First-principles data

| compound | symmetry | theory | remark | TaZrCN–VZrCN mixing energy (P3m1 endmembers as reference) [meV/atom] |
|---|---|---|---|---|
| TaVZr2C2N2 | Pm | PBE | doubtful: it includes the strain energy of another functional's geometry | 4.874 |